Simulation summary

r2SCAN predicts that interstitially incorporated Ga in amorphous LaAlO3 (charge state +1, averaged over the lowest-energy site in each cell) (remark: this method missed its lab check; a learned potential made the glass) has a separation of the gallium atom from its closest neighbor of 1.93 Å.